First-principles data

Crystal; Space group; Case; Method; Remark; Result
CoPt4Fe3; I4/mmm; -; HSE; "not the ground state; doubtful: the cells may be in different spin or electronic states, so their differences needn't come from the stated change"; formation energy -0.56 eV per atom
B2 TiRu; Pm-3m; -; GGA-PBEsol; -; "elastic stiffness constant C44 94.01 GPa; νH 0.286; longitudinal wave velocity of the polycrystalline aggregate 6.685 km/s; polycrystalline transverse sound velocity 3.659 km/s; elastic Debye temperature θD 502.8 K"
tetragonal Sc3HfAg4; P4/mmm; -; r2SCAN+SOC; -; near-Fermi-level density of states (DOS, window half-width ≈ 0.2 eV) 0.893 states/eV per atom
tetragonal Ba3CaS4; P4/mmm; fixed Ba3CaSe4 cell; HSEsol; -; calculated smallest direct gap 3.118 eV
stannite Cu2HgSnS4; -; -1.5% strain applied along the [100] axis; GAM; -; "strain energy 0.675 meV per atom; longitudinal stress in uniaxial tension (+) or compression (−) -0.603 GPa"
tetragonal Ge5Si3; P-4m2; -; r²SCAN; -; calculated band gap 0.61 eV
hexagonal RbPbBi; P6_3mc; -; HSE; -; calculated smallest direct gap 0.550 eV
CrAu5; C2/m; +2% uniaxial strain along [001], other dimensions held; BEEF-vdW; -; total magnetic moment per atom 0.00 Bohr magnetons per atom
monoclinic Ta3Pt2Ni; P2_1/m; -; r²SCAN; -; formation energy -0.44 eV per atom
TiInF6; R-3; -; DFT-LDA; doubtful: it relaxed to a cell whose proportions differ from the given one's by over 8%; formation energy -3.06 eV per atom
La2Pd4Al3Si; P-4m2; +2.4% biaxial strain in the (100) plane, other dimensions held; r2SCAN+SOC; -; calculated band gap 0.00 eV
Nb2AlC MAX phase; P6_3/mmc; +1.2% strain applied along the [11-20] axis; AM05; -; near-Fermi-level density of states (DOS, window half-width ≈ 0.2 eV) 0.400 states/eV per atom